DFT results

Within HSE, BaTe3O9 (Pnma) is found to have a computed VBM–CBM gap of 3.47 eV.
the Hf5ZrS8(101) surface (Pm) was studied in the study of adsorption in BEEF-vdW (on RPBE's structures), where its standard deviation of the hydrogen adsorption energy over the BEEF-vdW ensemble equals 0.12 eV.
Ga2SeO6 (P42/mnm) was studied in r²SCAN, where its net magnetization equals 0.00 Bohr magnetons per atom.
Within HSE, thorium ditelluride (Pnma) is found to have a computed minimum direct band gap of 0.52 eV and a computed band gap in the presence of spin-orbit coupling of 0.21 eV.
Sc2S3 (P-1) was studied in HSE, where its computed minimum direct band gap equals 2.66 eV. Measurements on Sc2S3 (Fddd) find a band gap of 2.8 eV.
Within HSE, Mg2AlSiSe4 (P-3m1) is found to have a computed VBM–CBM gap of 1.34 eV.
Within r²SCAN, CaGe2O5 (C2/c) is found to have a computed VBM–CBM gap of 3.20 eV.
Within r²SCAN, MgSc6C2O6 (Fm-3m) is found to have a net magnetization of 0.00 Bohr magnetons per atom.
Within r²SCAN, the NaMoN2(10-15) surface (P63/mmc) is found to have a surface energy σ of 0.81 J/m2.
ZnAl2GeP4 (I-42m) was studied in HSE, where its net magnetization equals 0.00 Bohr magnetons per atom.
Within HSE, CaY6TcSi8O28 (P1) is found to have a computed VBM–CBM gap of 3.72 eV.
Within r²SCAN, Sr5Nb16O32 (C2) is found to have a computed VBM–CBM gap of 0.00 eV.
BiW2Se4Br3 (P312) was studied in r²SCAN, where its net magnetization equals 0.00 Bohr magnetons per atom.
FePO4 (P-1) was studied in r2SCAN+U+rVV10, where its computed VBM–CBM gap equals 2.90 eV.
Within r²SCAN, the Y2ThSiON4(111) surface (I4/mcm) is found to have a surface energy σ of 1.74 J/m2.
MgWN2 (P-6m2) was studied in r²SCAN, where its formation energy equals -1.03 eV per atom.